Calculations on MgZnO2 (Pmc21) with Nb on 6.25% of the Zn sites (1.3×10²¹ cm⁻³) (ordered alloy, periodic array of neutral dopants, at the undoped r2SCAN lattice, no spin-orbit coupling) with TASK on r²SCAN geometries (remark: the same calculation in HSE06 missed its lab check) yield a calculated band gap change of the undoped host at the same electron concentration in a jellium background of -0.095 eV, an optical gap widening in a charged cell of the undoped host with as many extra electrons and a uniform positive background of 0.948 eV, an optical effective mass m*_opt of the dopant-free host with as many extra electrons and a uniform neutralizing background of 0.512 m_0 and an unscreened ħω_p (undoped host, same electron count, jellium background) of 1.89 eV.